First-principles data

| compound | space group | case | functional | work function [eV] |
|---|---|---|---|---|
| SrPdNiGa5(010) slab | Imm2, orthorhombic | 7.1-Å-thick slab | DFT (LDA) | 3.82 |
| NaCl-type GaTe(001) slab | - | 17.4-Å-thick slab | DFT-HSE06 | 4.61 |
| PdGa3 | - | slab model of the (100) surface, slab thickness of about 8 Å | optB88-vdW | 4.24 |
| Ru2Si | - | (010) film, about 8 Å thick | DFT-r2SCAN | 4.78 |
| RuRh2Pt6(010) slab | C2/m, monoclinic | 3.9-Å-thick slab | r2SCAN+SOC | 5.58 |
| CrRh | P4/mmm | (110) surface, 9.2 Å film | v2-sregTM | 4.60 |
| ScPt2Si | Cmcm | (110) surface, 10.3 Å film | DFT-PBEsol | 5.02 |
| VCo4Ga3 | I4/mmm | (100) surface, 10.0 Å film | DFT-PBEsol | 4.86 |